{"formula": "rhombohedral Bi3Se4", "sg": "R-3m", "case": "iodine at the selenium position (I_Se) (6-fold site), sublattice concentration 1/16", "xc": "r²SCAN+rVV10", "DOS within ~0.4 eV of EF [states/eV per atom]": 0.411}
{"formula": "hexagonal Al3ZnSc2 (10-10)", "sg": "P6_3/mmc", "case": "slab thickness = 13.8 Å", "xc": "PBEsol", "surface energy γ [J/m2]": 1.49}
{"formula": "tetragonal AlCuCl4", "sg": "I-4", "case": "zinc at the copper position (Zn_Cu), dopant: Zn, 12.5%", "xc": "PBEsol", "net spin magnetic moment per cell [μB]": 1, "highest spin moment of any atom [μB]": 0.399}
{"formula": "orthorhombic CoNb (010)", "sg": "Pnma", "case": "slab thickness = 5.9 Å", "xc": "r²SCAN+rVV10", "WF [eV]": 4.59}